Simulation summary

BeCd4MgS3Te3 [#8] | r2SCAN50 (remark: doubtful: it includes the strain energy of another functional's geometry) | energy of mixing from Cd5BeS3Te3 and Mg5BeS3Te3 in the Cm structure: 1.789 meV/atom